Calculated properties

1. TiInMnS₃ (No. 63): DFT-r2SCAN nearest-neighbour Mn–S distance 2.33 Å, nearest-neighbour Ti–S distance 2.48 Å, nearest-neighbour In–S distance 2.93 Å
2. Fr2TaSCl5 (I4mm): r2SCAN+rVV10 nearest-neighbour Ta–S distance 2.20 Å, nearest-neighbour Ta–Cl distance 2.41 Å, nearest-neighbour Fr–S distance 3.64 Å
3. Sc6RhIn5 (Cmmm): DFT-r2SCAN nearest-neighbour Sc–Rh distance 2.85 Å, nearest-neighbour Sc–In distance 2.94 Å
4. Rh₂YbSiP (No. 107): DFT-r2SCAN nearest-neighbour Si–P distance 2.32 Å, nearest-neighbour Rh–Si distance 2.38 Å, nearest-neighbour Yb–P distance 3.04 Å
5. CaTl₂Na₃O₆ (No. 12): DFT-r2SCAN nearest-neighbour Tl–O distance 2.24 Å, nearest-neighbour Ca–O distance 2.35 Å, nearest-neighbour Na–O distance 2.39 Å
6. Ag3SnSe2S2 (C2): r2SCAN+rVV10 nearest-neighbour Sn–S distance 2.43 Å, nearest-neighbour Ag–S distance 2.48 Å, nearest-neighbour Sn–Se distance 2.55 Å
7. Ga₃Cu₂Y (No. 12): DFT-r2SCAN nearest-neighbour Cu–Ga distance 2.38 Å, nearest-neighbour Ga–Ga distance 2.47 Å, nearest-neighbour Y–Ga distance 3.03 Å, nearest-neighbour Y–Cu distance 3.06 Å
8. PuThH₅ (No. 123): DFT-r2SCAN nearest-neighbour Th–H distance 2.32 Å, nearest-neighbour H–H distance 2.38 Å, nearest-neighbour Pu–H distance 2.38 Å